At the rev-vdW-DF2 level, the reaction NiO(tmeda)* → NiO* + tmeda* on Ni(111) (tmeda: tetramethylethylenediamine) (remark: the saddle has no imaginary mode on a rigid slab; DFT didn't follow the whole path) shows a length of the breaking Ni-N bond in the transition state of 3.49 Å, a transition-state net Bader charge of the adsorbate of -0.53 e and a ZPE difference between transition state and initial state of -0.13 eV.

At the rev-vdW-DF2 level, the reaction Ni(CH3N(CH3)CH2CHN(CH3)CH3)Cl2* → NiCl2* + CH3N(CH3)CH2CHN(CH3)CH3* on Ni-terminated δ-Ni2Si(100) (axes b < a < c) shows a length of the breaking Ni-N bond in the transition state of 2.81 Å, a magnitude of the TS imaginary frequency with the slab atoms held fixed of 39 cm^-1, a transition-state net Bader charge of the adsorbate of -0.79 e and a ZPE difference between transition state and initial state of -0.03 eV.